crystal & symmetry & system & functional & remark & magnetization M [μB per atom] \\
\hline
Sr3VP3 & Cmce & - & PBE & - & 0.1 \\
Mn3CoGe4 & R3, rhombohedral & at 4 GPa & PBEsol & - & 0.7 \\
NaBaCoF6 & Cc, monoclinic & - & PBE+U & - & 0.4 \\
VSnSe4 & - & nanosheet, both in-plane lattice constants changed by +0.8% & PBEsol & doubtful & 0.1 \\
CeZn5 & P6/mmm, hexagonal & -1.2% biaxial strain parallel to (11-20) & RPBE+D3 & - & 0.1 \\
CoCu2Al & R-3m, rhombohedral & - & LDA & - & 0.4 \\
GdAgGe & P-62m & +1.6% biaxial strain in the (0001) plane & PBEsol & - & 2.3 \\
AlWCo4 & F-43m, cubic & - & WC & - & 0.0 \\
Mn2PtPd & Pmmm, orthorhombic & - & PBEsol & not the ground state & 2.2 \\
MnFe7 & Cmmm, orthorhombic & - & r2SCAN & - & 2.2 \\
Fe3AlB & Pm-3m, cubic & lattice fixed to that of Fe3AlC & LDA & - & 0.8 \\
InVCSn & P3m1, trigonal & at 2 GPa & PBE & - & 0.1 \\